{"compound": "Sr4Ba3O7", "space_group": "R-3m", "system": "element: Ba", "method": "harmonic phonons in HSE06 (as a correction to r2SCAN's)", "root-mean-square displacement of Ba along one axis at 0 K by HSE06 [Å]": 0.0376, "root-mean-square displacement of Ba along one axis at 298 K by HSE06 [Å]": 0.09}